| crystal | symmetry | method | remark | formation enthalpy [eV atom⁻¹] |
|---|---|---|---|---|
| ZnCu$_2$Ni | Fm$\bar{3}$m | r2SCAN | - | 0.0 |
| Al$_2$MgSe$_4$ | I422 | AM05 | doubtful: it includes the strain energy of another functional's geometry | -0.8 |
| NiSi$_2$P$_3$ | Imm2 | optPBE-vdW | doubtful: it includes the strain energy of another functional's geometry | -0.3 |
| La3AlS | Pm-3m | PET-OMat-S (machine-learned potential) | - | -0.8 |